Simulation summary

Task: estimate the r²SCANh result for Ga2PAs (P3m1, trigonal) (biaxially strained by +1% in the (0001) plane, cell otherwise fixed).
Answer: theoretical minimum direct band gap 1.641 eV
As measured, GaP0.5As0.5 (alloy, F-43m) has a smallest direct gap of 2.04 eV (polycrystal, 1e+17 carriers per cm³, 300 K, electroreflectance).

Task: estimate the revPBE0 result for LiRbTe (P-6m2, hexagonal).
Answer: theoretical minimum direct band gap 3.739 eV